DFT results

the monoclinic P21/c phase of Hf$_{0.5}$Zr$_{0.5}$O$_2$ with 3.12% uncompensated vacancies on the O sublattice (polar-phase (001) in-plane lattice, ε$_∥$ = +2%, this phase in its lowest-energy epitaxial orientation, single quasirandom Hf$_{16}$Zr$_{16}$O$_{62}$ supercell) was studied in r²SCAN+rVV10 (remark: not checked against measurements), where its shortest edge of the pseudocubic cell equals 5.126 Å, its middle edge of the pseudocubic cell equals 5.142 Å and its longest edge of the pseudocubic cell equals 5.352 Å. Within r²SCAN+rVV10, tetragonal P42/nmc Hf$_{0.5}$Zr$_{0.5}$O$_2$ (polar-phase (111) in-plane lattice, ε$_∥$ = -1%, this phase in its lowest-energy epitaxial orientation, single quasirandom Hf$_{16}$Zr$_{16}$O$_{64}$ supercell) (remark: not checked against measurements) is found to have a shortest edge of the pseudocubic cell of 5.050 Å, a middle edge of the pseudocubic cell of 5.053 Å and a longest edge of the pseudocubic cell of 5.190 Å. Within PBEsol, m-ZrO$_2$ (space group P21/c) with substitutional La at 3.12% and Al at 3.12% of cation sites plus charge-compensating vacancies at 1.56% of O sites (cell and ions relaxed to zero stress, single Zr$_{30}$LaAlO$_{63}$ SQS cell) (remark: not checked against measurements) is found to have a shortest edge of the pseudocubic cell of 5.133 Å, a middle edge of the pseudocubic cell of 5.197 Å and a longest edge of the pseudocubic cell of 5.310 Å. Within r²SCAN+rVV10, tetragonal (P42/nmc) ZrO$_2$ doped with 6.25 at.% Ce (cation basis) (polar-phase (001) in-plane lattice, ε$_∥$ = -3%, this phase in its lowest-energy epitaxial orientation, single quasirandom Zr$_{30}$Ce$_2$O$_{64}$ supercell) (remark: not checked against measurements) is found to have a shortest edge of the pseudocubic cell of 4.935 Å, a middle edge of the pseudocubic cell of 5.130 Å and a longest edge of the pseudocubic cell of 5.262 Å. Within LDA, Hf$_{0.5}$Zr$_{0.5}$O$_2$ in the tetragonal P42/nmc structure with Yb replacing 6.25% of the cations, charge-balanced by vacancies on 1.56% of the O sites (cell and ions relaxed to zero stress, single Hf$_{15}$Zr$_{15}$Yb$_2$O$_{63}$ SQS cell) (remark: not checked against measurements) is found to have a shortest edge of the pseudocubic cell of 5.028 Å, a middle edge of the pseudocubic cell of 5.036 Å and a longest edge of the pseudocubic cell of 5.086 Å. Within r2SCAN, the antipolar Pbca phase of ZrO$_2$ with 6.25% Ti substitution on the cation sublattice (cell and ions relaxed to zero stress, single Zr$_{30}$Ti$_2$O$_{64}$ SQS cell) (remark: not checked against measurements) is found to have a shortest edge of the pseudocubic cell of 5.024 Å, a middle edge of the pseudocubic cell of 5.082 Å and a longest edge of the pseudocubic cell of 5.252 Å. antipolar orthorhombic Pbca ZrO$_2$ with a scandium cation fraction of 6.25% and a compensating oxygen-vacancy concentration of 1.56% of O sites (polar-phase (111) in-plane lattice, ε$_∥$ = -3%, this phase in its lowest-energy epitaxial orientation, single quasirandom Zr$_{30}$Sc$_2$O$_{63}$ supercell) was studied in r²SCAN+rVV10 (remark: not checked against measurements), where its shortest edge of the pseudocubic cell equals 4.991 Å, its middle edge of the pseudocubic cell equals 5.039 Å and its longest edge of the pseudocubic cell equals 5.192 Å. Within r²SCAN+rVV10, tetragonal (P42/nmc) ZrO2 with Mn on 9.38% of the cation sites and compensating vacancies on 4.69% of the O sites (stress-free, one quasi-random Zr29Mn3O61 cell) (remark: not checked against measurements; an electronic state is unsure) is found to have a shortest edge of the pseudocubic cell of 5.081 Å, a middle edge of the pseudocubic cell of 5.083 Å and a longest edge of the pseudocubic cell of 5.144 Å.